With r²SCAN, we obtain for the (10-1) surface of X2-Sc2SiO5 (C2/c) a valence band maximum below the vacuum level of 7.53 eV.
With r²SCAN+rVV10, we obtain for wurtzite-derived N3PZn2 a density ρ of 5.44 g/cm3, an energy relative to competing phases of -207 meV atom⁻¹ and an E_coh of 4.15 eV per atom.
Calculations on MgS2Zn (P-4m2) with r²SCAN yield a largest eigenvalue of κ_lat (r2SCAN, phonon BTE, T = 300 K) of 18.96 W/m·K.
With r²SCAN, we obtain for iron diboride (FeB2) (Pnma) (temperature: 300, grain: 100) a r2SCAN BTE lattice thermal conductivity along c at 300 K of 51.64 W/m·K.
Calculations on the (100) surface of ScHf4TaGe4 (P4/m) with r²SCAN yield a specific surface energy of 1.62 J m-2.
With r²SCAN, we obtain for Ni2SiTi(311) surface (Fm-3m) (ISPIN = 1) a work function Φ of 4.07 eV.
With HSE, we obtain for Cr2NiS4 (C2/m) a theoretical E_gap of 1.59 eV.
Calculations on Al2Fe8Si (C2/m) (transition: Curie) with r²SCAN yield a magnetic energy difference E_disordered − E_ordered of 230 meV per spin, a proportion of spin magnitude preserved under magnetic disorder of 93 % and a pressure of the spin-disordered paramagnetic state relative to the magnetically ordered state of -1.2 GPa.
Calculations on PbFCl-type barium fluoroiodide with r²SCAN yield a largest eigenvalue of κ_lat (r2SCAN, phonon BTE, T = 300 K) of 1.93 W/m·K.
With HSE, we obtain for Al2CaS2Se2 (R-3m) a theoretical E_gap of 2.80 eV.
With r²SCAN, we obtain for Cd3Zr2 (I4/mmm) (remark: the magnetic order is undecided) a net spin moment of 0.29 μB/atom.
With Boltzmann equation in PET-OMat, on a structure that the potential relaxed and DFT didn't, we obtain for BaF6Ni2 (P-31m) (temperature: 300, grain: 50) an average fractional linewidth Γ/ω at T = 300 K from the phonon BTE with an ML potential of 3.39 %, a MLIP-BTE fraction of phonon thermal conductivity arising from intermode tunneling at 300 K of 9.90 %, a proportion of heat-carrying phonon scattering due to 4-phonon interactions at 300 K (Peierls-Boltzmann equation, machine-learning force field) of 11.4 % and a MLIP-BTE mean free path Λ50 at 50% thermal conductivity accumulation at 300 K of 14.8 nm.
With r²SCAN, we obtain for Bi2La2O7 (Fd-3m) an E_f of -2.30 eV per atom.
Calculations on silicon monosulfide (SiS) (Pnma) with r²SCAN+D4 yield an E_f of -0.13 eV per atom.
With r²SCAN+rVV10, we obtain for the (110) surface of Sc5Te4 (I4/m) a specific surface energy of 0.50 J m-2.
With HSE06 with spin-orbit coupling where it matters, at 300 K, we obtain for sodium hexabromorhenate (Na2ReBr6) (R-3) (remark: without spin-orbit coupling) a HSE06 electron DOS mass of 5.93 m_0.
With HSE, we obtain for C2Nd2S (C2/c) (remark: 4f moments left out) a net spin moment of 0.00 μB/atom.
With r²SCAN, we obtain for Zr3SiC (Cmcm) a spectral bandwidth of optical hyperbolicity of 0.00 eV, a C* value in CIELAB colour space of 2, a CIELAB L* of 72, a redness (a*) of -1, a b* (yellowness/blueness) of 1 and a minimum plasma energy over polarizations of 2.95 eV.
Calculations on Li2Mg3Si2 (R3m) with r²SCANh, of the electrons alone, at long wavelengths yield a Δn of 0.054 and a n of 3.637.
Calculations on Sr2ZnAl (Amm2) with r²SCAN yield a density ρ of 3.43 g/cm3, an energy relative to competing phases of 32 meV atom⁻¹, an E_coh of 2.36 eV per atom and a DOS(EF) of 0.73 per eV per atom.
With derived from Berry phases for the Born charges (r²SCAN), we obtain for Gd4Mo4O11 (Pbam) a maximum principal value of the molybdenum Born effective charge tensor of 4.42 e.
With r²SCAN, we obtain for C2GaZr4(131) surface (Cmcm) a specific surface energy of 2.03 J m-2.
With AMSET without the carriers' screening of phonons (r²SCAN's bands fitted to HSE06's, with spin-orbit coupling), we obtain for AgSbTeO6 (P-31c) a ratio of POP to total scattering rate for electrons in the pristine crystal at T = 600 K of 98 %, a thermoelectric power factor (PF) anisotropy ratio, best/worst axis, with electron doping optimised for the best axis (AMSET, T = 600 K) of 1.5, a peak n-type thermoelectric power factor S²σ at 600 K along the most favorable axis, from AMSET of 2.5 μW/(cm K²), an electrical conductivity at an electron concentration of 10¹⁹ cm⁻³ and 600 K (AMSET) of 25 S/cm and a μe (n = 10¹⁹ cm⁻³, 600 K, AMSET) of 16 cm²/(V s).
Calculations on AgAlS4Zn2 (I-42m) with Boltzmann equation in the hybrid HSE06 yield a coherence fraction κC/κL at 300 K (HSE06, BTE) of 1.82 %, a κ_lat anisotropy (most conductive over least conductive direction) at T = 300 K in HSE06 of 1.36, a smallest eigenvalue of the HSE06 κl tensor at 300 K of 4.12 W/m·K, an average frequency-normalised phonon broadening at 300 K at the HSE06 level of 2.1 % and an average lattice thermal conductivity at 300 K from the Boltzmann transport equation (HSE06) of 5.11 W/m·K.
With r²SCAN, we obtain for Cr5Si(131) surface (Cmmm) a specific surface energy of 2.23 J m-2.
With GGA-PBEsol, we obtain for Zr3AlO (Pm-3m) a theoretical E_gap of 0.00 eV.
Calculations on As3In5Se3(110) surface (Pmm2) with r²SCAN+rVV10 yield a specific surface energy of 0.68 J m-2.
Calculations on SnGeS3 (P21/c) with AMSET (on r²SCAN's bands) yield a μn (photodiode) of 8.1 cm²/(V s) and a μp in the photodiode of 13.8 cm²/(V s).
With r²SCAN, we obtain for Cu4Te4Ti (P-43m) (temperature: 300) a r2SCAN BTE lattice thermal conductivity along c at 300 K of 5.05 W/m·K and an increase in κL from natural abundance to isotopically pure at 300 K in r2SCAN of 0.87 %.
With GW (G0W0 from r²SCAN), we obtain for BiRhTe (P2_13) (start: r²SCAN) a theoretical E_gap of 0.63 eV.
Calculations on C2HfTi (R-3m) with r²SCAN+rVV10 yield a density ρ of 9.22 g/cm3, an energy relative to competing phases of 46 meV atom⁻¹, an E_coh of 7.78 eV per atom and a DOS(EF) of 0.12 per eV per atom.
With Boltzmann equation in r²SCAN, we obtain for Sm2AlS (Cmcm) a Wigner coherence term as a fraction of the total lattice thermal conductivity at 300 K (r2SCAN, Boltzmann transport) of 1.82 % and a mean ratio of phonon line width to phonon frequency at 300 K (DFT-BTE, r2SCAN) of 1.13 %.